DFT results

Q³ α-cristobalite SiO2(101) surface (4.9 SiOH nm⁻²), band of the rock of CH3 bonded to N (the 3rd highest in wavenumber of 3 such; 2 modes per cell) at the reacting site before the step O-Hf(C5H5)(NMe2)(OH)* + H2O → O-Hf(C5H5)(OH)2* + HNMe2 (earlier: HfCp(NMe2)3 binds at O-H and loses NMe2 as HNMe2, then H2O replaces the grafted group's NMe2 with OH, releasing HNMe2), A_cell = 1.6 nm² by rev-vdW-DF2 (remark: not checked against measurements) -> per-cell infrared absorption intensity for light polarized normal to the surface 0.2 km/mol
hydroxylated α-Al2O3(0001), with 15.3 bridging OH per nm², band of the bend of CH bonded to two C and Ru (mixed with the C-C stretch of CH bonded to two C and Ru; umbrella of CH3 bonded to C; the highest in wavenumber of 5 such; 2 modes per cell) at the reacting site after the step O-H* + Ru(EtCp)2 → O-Ru(EtCp)* + EtCpH, 1.4 nm² cell by r2SCAN+rVV10 (remark: not checked against measurements; the product may have lower forms) -> per-cell infrared absorption intensity for light polarized normal to the surface 0.4 km/mol
clean Ru(0001), band of the symmetric Ru-N stretch of N bonded to two C and two Ru (mixed with the motion of the slab's own bonds; one mode per cell) at the reacting site before the step NMe2* → MeN=CH2* + H* (earlier: NMe2 is adsorbed alone), A_cell = 1.0 nm² by rev-vdW-DF2 (remark: not checked against measurements) -> per-cell infrared absorption intensity for light polarized normal to the surface 1.4 km/mol
otherwise H-covered Si(110), band of the Si-H stretch of SiH bonded to Si (one mode per cell) at the reacting site after the step SiH3* → SiH* + H2(g) (at two bonded surface atoms (Si-SiH3 and Si-H)), 1.3 nm² cell by r2SCAN+rVV10 (remark: not checked against measurements; the product may have lower forms) -> per-cell infrared absorption intensity for light polarized normal to the surface 7.5 km/mol